InGaZnO$_{4}$ (amorphous, quench rate = 270 K/ps), Zn atom (bonded to 4 O; 2.03 Å from the defect) at an O vacancy (charge +2; the missing O was bonded to 1 In, 1 Ga and 1 Zn; nearest metals Zn at 2.0 Å, In at 2.3 Å, Ga at 2.5 Å, Zn at 3.1 Å and In at 3.3 Å)
functional: LAK on r2SCAN geometries
remark: such values missed their lab check; a learned potential made the glass
C_Q(⁶⁷Zn): 47.2 MHz

amorphous Ga-Zn mixed oxide with a molar Ga-to-Zn ratio of 1:1, Zn atom (bonded to 4 O at 1.95 to 2.11 Å), defect-free, quenched sample 2
functional: LAK on r2SCAN geometries
remark: such values missed their lab check; a learned potential made the glass
C_Q(⁶⁷Zn): -22.8 MHz

amorphous Ga-Zn mixed oxide with a molar Ga-to-Zn ratio of 1:5, Zn atom (bonded to 4 O; 3.66 Å from the defect) at an O vacancy (charge 0; the missing O was bonded to 1 Ga and 3 Zn; nearest metals Zn at 1.3 Å, Zn at 1.6 Å, Zn at 1.8 Å, Ga at 2.3 Å and Zn at 3.3 Å)
functional: LAK on r2SCAN geometries
remark: such values missed their lab check; a learned potential made the glass
C_Q(⁶⁷Zn): 21.5 MHz

In-Ga-Zn oxide (amorphous, 1:3:6 metal atomic ratio), Zn atom (bonded to 4 O; 2.89 Å from the defect) at interstitial H (charge -1; as H on metal; nearest metals Ga at 1.6 Å, In at 2.4 Å, Zn at 2.9 Å, Ga at 2.9 Å and Ga at 3.0 Å)
functional: DFT-r2SCAN
remark: such values missed their lab check; a learned potential made the glass; usually not the lowest form at this charge
C_Q(⁶⁷Zn): -14.0 MHz
EFG tensor asymmetry: 0.80

In-Ga-Zn oxide (amorphous, 2:3:1 metal atomic ratio), Zn atom (bonded to 4 O at 1.91 to 2.07 Å), defect-free, quenched sample 1
functional: DFT-r2SCAN
remark: such values missed their lab check; a learned potential made the glass
C_Q(⁶⁷Zn): -26.3 MHz
EFG tensor asymmetry: 0.21

In-Ga-Zn oxide (amorphous, 2:2:1 metal atomic ratio), Zn atom (bonded to 4 O; 2.95 Å from the defect) at interstitial H (charge -1; as H on metal; nearest metals In at 1.9 Å, In at 2.0 Å, In at 2.2 Å, Zn at 2.9 Å and Ga at 3.2 Å)
functional: DFT-r2SCAN
remark: such values missed their lab check; a learned potential made the glass; usually not the lowest form at this charge
C_Q(⁶⁷Zn): -14.4 MHz
EFG tensor asymmetry: 0.55

In-Ga-Zn oxide (amorphous, 1:1:2 metal atomic ratio), Zn atom (bonded to 4 O at 1.97 to 2.16 Å), defect-free, quenched sample 2
functional: DFT-r2SCAN
remark: such values missed their lab check; a learned potential made the glass
C_Q(⁶⁷Zn): 19.6 MHz
EFG tensor asymmetry: 0.29

In-Ga-Zn oxide (amorphous, 3:1:2 metal atomic ratio), Zn atom (bonded to 5 O at 2.00 to 2.19 Å), defect-free, quenched sample 4
functional: DFT-r2SCAN
remark: such values missed their lab check; a learned potential made the glass
C_Q(⁶⁷Zn): 13.5 MHz
EFG tensor asymmetry: 0.52

In-Ga-Zn oxide (amorphous, 5:1:3 metal atomic ratio), Zn atom (bonded to 4 O; 3.46 Å from the defect) at interstitial H (charge -1; as a hydroxyl; nearest metals Zn at 2.4 Å, In at 2.5 Å, In at 2.6 Å, In at 2.9 Å and In at 3.1 Å)
functional: DFT-r2SCAN
remark: such values missed their lab check; a learned potential made the glass; it may ionize in a larger cell; metals trap two of the electrons, and in HSE06 such forms are almost never as stable as charge +1; includes a lasting rearrangement of the glass
C_Q(⁶⁷Zn): -15.6 MHz
EFG tensor asymmetry: 0.50

In-Ga-Zn oxide (amorphous, 1:1:4 metal atomic ratio), Zn atom (bonded to 4 O; to 3 O without the defect; 3.13 Å from the defect) at an O vacancy holding two H (charge +2; as one H on metal and a hydroxyl; the missing O was bonded to 1 In and 3 Zn; nearest metals Zn at 1.9 Å, Zn at 2.0 Å, Zn at 2.4 Å, In at 2.6 Å and Ga at 3.1 Å)
functional: LAK on r2SCAN geometries
remark: such values missed their lab check; a learned potential made the glass
C_Q(⁶⁷Zn): 31.7 MHz

In-Ga-Zn oxide (amorphous, 2:1:2 metal atomic ratio), Zn atom (bonded to 4 O at 1.97 to 2.07 Å), defect-free, quenched sample 1
functional: LAK on r2SCAN geometries
remark: such values missed their lab check; a learned potential made the glass
C_Q(⁶⁷Zn): 33.5 MHz

In-Ga-Zn oxide (amorphous, 1:2:1 metal atomic ratio), Zn atom (neighbours O at 1.90 and 1.90 Å; H at 1.61 Å; nearest metal Zn at 2.89 Å; 1.61 Å from the defect) at an O vacancy holding two H (charge 0; as two H on metals; the missing O was bonded to 1 Ga and 3 Zn; nearest metals Zn at 1.7 Å, Zn at 1.9 Å, Zn at 1.9 Å, Ga at 2.4 Å and In at 3.5 Å)
functional: LAK on r2SCAN geometries
remark: such values missed their lab check; a learned potential made the glass; includes a lasting rearrangement of the glass
C_Q(⁶⁷Zn): 50.1 MHz
EFG tensor asymmetry: 0.19

amorphous In-Ga-Zn oxide (In:Ga:Zn = 4:2:3), Zn atom (bonded to 5 O; 3.89 Å from the defect) at an O vacancy holding two H (charge 0; as two H on metals; the missing O was bonded to 3 In; nearest metals In at 2.0 Å, In at 2.2 Å, In at 2.3 Å, Ga at 3.0 Å and Zn at 3.1 Å)
functional: LAK on r2SCAN geometries
remark: such values missed their lab check; a learned potential made the glass
C_Q(⁶⁷Zn): -14.6 MHz

amorphous In-Zn mixed oxide with a molar In-to-Zn ratio of 1:2, Zn atom (bonded to 4 O at 1.96 to 2.00 Å) (the 3rd highest in coupling of 3 such), defect-free, quenched sample 1
functional: LAK on r2SCAN geometries
remark: such values missed their lab check; a learned potential made the glass
C_Q(⁶⁷Zn): 7.6 MHz

amorphous In-Ga-Zn oxide (In:Ga:Zn = 2:1:1), Zn atom (bonded to 4 O; 3.95 Å from the defect) at an O vacancy holding one H (charge -1; as H on metal; the missing O was bonded to 1 In, 1 Ga and 1 Zn; nearest metals In at 2.2 Å, In at 2.6 Å, Ga at 3.3 Å, Zn at 3.6 Å and Ga at 3.8 Å)
functional: LAK on r2SCAN geometries
remark: such values missed their lab check; a learned potential made the glass; it may ionize in a larger cell; metals trap two of the electrons, and in HSE06 such forms are almost never as stable as charge +1; includes a lasting rearrangement of the glass
C_Q(⁶⁷Zn): 29.0 MHz

In-Ga-Zn oxide (amorphous, 2:1:3 metal atomic ratio), Zn atom (bonded to 4 O; 3.08 Å from the defect) at an O vacancy (charge +2; the missing O was bonded to 1 In, 1 Ga and 2 Zn; nearest metals Zn at 1.8 Å, In at 2.1 Å, Zn at 2.5 Å, Ga at 2.7 Å and Zn at 3.1 Å)
functional: LAK on r2SCAN geometries
remark: such values missed their lab check; a learned potential made the glass; includes a lasting rearrangement of the glass
C_Q(⁶⁷Zn): 20.9 MHz